Calculated properties

Within r²SCAN, orthorhombic As1 Au6 Cu5 (#71) is found to have a ratio of absorption cross-section to particle volume for a small sphere suspended in water at wavelengths of 400 to 700 nm of 20 μm²/μm³ and a ratio of absorption cross-section to particle volume for a small sphere suspended in water at wavelengths of 700 to 1350 nm of 3.2 μm²/μm³.